Al₅GaSe₆ in Cm, #8 by HSE06+D3(BJ) (remark: doubtful) => conduction-band effective mass 0.39 m_e